Crystal, Method, Remark, Substitutional Ta energy relative to the most stable Ta site there [eV], Energy of the Ta–vacancy pair on the Mo lattice sites above the Ta ground-state configuration there [eV]
tantalum diffusing along a symmetric Σ3 (112)[1-10] tilt grain boundary in BCC molybdenum, RPBE, the same calculation in r2SCAN missed its lab check, 0.00, 2.42